DFT results

compound  space group  system  method  remark  result  measured
V1 W1  No. 227  neutral vanadium on the W site, 32-atom supercell, V-rich conditions  HSE06  doubtful: it includes the strain energy of another functional's geometry  defect formation energy 0.1 eV  -
Al3 Cu2  No. 164  substitutional Co impurity at the Cu site (Co_Cu), 1 out of 12  r2SCAN  doubtful  substitution energy -1.4 eV  -
As1 B4 P1 Sb2  No. 160  (11-20) slab, 8.7 Å thick  HISS  -  ionization potential 5.5 eV  -
Co4 Ir1 Ni3  No. 156  (11-20) slab, 6.3 Å thick  BLYP  -  calculated band gap 0.0 eV  -
Pt2In3  P-3m1  Sb substituting for In (6-fold site), 1 in 18  HSE06  -  density of states within about 0.4 eV of the Fermi level 0.213 states/eV per atom  -
potassium tantalate (KTaO3)  No. 221  -  DD-r2SCANH  -  calculated widest gap near the Fermi level 4.191 eV; calculated gap between filled and empty levels 4.191 eV  band gap = 3.5 eV (perovskite, approximate)
Ti3V2CN4  I4mm  neutral V vacancy (next to 6 N), 50-atom cell, from the pure elements  optB88-vdW  doubtful: it includes the strain energy of another functional's geometry  defect formation energy 1.4 eV  -
Cr5 K1 S8  No. 12  neutral K interstitial (K_i), calculated in a cell of 28 atoms  PBEsol  not the ground state  net spin moment of the cell 29 μB; largest spin moment on one atom 2.682 μB  -
Al2 La2 Pd1  No. 12  (110) slab, 8.4 Å thick  HSE06  -  density of states within about 0.2 eV of the Fermi level 0.572 states/eV per atom  -
Ba2Ca3Ag2  C2/m  (110) surface, 8.4 Å film  r2SCAN  -  mean distance to the nearest neighbour 3.160 Å; distance between the film's outermost nuclei 6.672 Å; shortest distance between two atoms 3.073 Å  -
GeSi8C3  Pmm2  neutral C vacancy (next to 2 C), 48-atom cell, from the pure elements  LDA  doubtful: it includes the strain energy of another functional's geometry  defect formation energy 1.3 eV  -
Al3 Fe1 Si2 Ti3  No. 157  -  HSE12s  -  density of states within about 0.4 eV of the Fermi level 0.426 states/eV per atom  -